ScF3(100), fivefold site, reaction Sc(NH3)* + NH3(g) → Sc(NH3)2* at a top Sc atom (originally bonded to 5 F), 1.62 nm² surface cell; HSE06-D3(BJ)//r2SCAN+rVV10 (remark: not checked against measurements; a state may be metastable); energy change on ligand uptake: -0.48 eV
a-SiO2 with 1.4 free OH/nm², reaction Si* + iPrOH(g) → Si(OiPr)* + H* (on O) at a top Si atom (originally bonded to 4 O), 1.45 nm² surface cell; ωB97M-V//r2SCAN+rVV10 (remark: not checked against measurements; one patch of a glass that a learned potential made; the site is in a strained three-membered ring; the surface is metastable, as it has a lower form); energy change on ligand uptake: -2.00 eV
fluorine-terminated bixbyite-type In2O3(111) with a F surface density of 3.4 nm⁻², reaction In(acac)2* + F* + Sn(acac)2(g) → In(acac)3* + SnF(acac)(g) at a top In atom (originally bonded to 3 O and 3 F), 1.78 nm² surface cell; ωB97M-V//r2SCAN+rVV10 (remark: not checked against measurements; a state may be metastable); energy change on ligand uptake: 0.28 eV
(0001) LaF3 surface, reaction La(NMe2)* + F* + HNMe2(g) → La(NMe2)2* + HF(g) at a top La atom (originally bonded to 9 F), 1.33 nm² surface cell; r2SCAN+rVV10 (remark: not checked against measurements; a state may be metastable); energy change on ligand uptake: 1.74 eV